Crystal & Space group & System & Theory & Remark & CBM effective mass [m_e] \\
\hline
PbGe$_3$Se$_4$ & Pm & - & rev-vdW-DF2 & doubtful & 0.23 \\
Sc2GeHfO7 & Cm & - & r2SCAN & - & 1.75 \\
ZrPbCO & P3m1 & - & rev-vdW-DF2 & doubtful: the gap is so narrow that the bands may be inverted & 0.64 \\
orthorhombic tin(II) selenide & Pnma & +2.25% uniaxial strain along [010] & LDA (VWN) & - & 0.13 \\
InSc$_4$LaN$_6$ & C2/m & - & PBEsol & - & 0.44 \\
ordered MgS$_{0.25}$Se$_{0.25}$Te$_{0.5}$ & #38 & - & PBEsol & - & 0.21 \\
Zn$_3$PbS$_4$ & P3m1 & - & PW91 & - & 0.67 \\
cubic CsPbBr3 & Pm-3m & - & LDA & - & 0.19 \\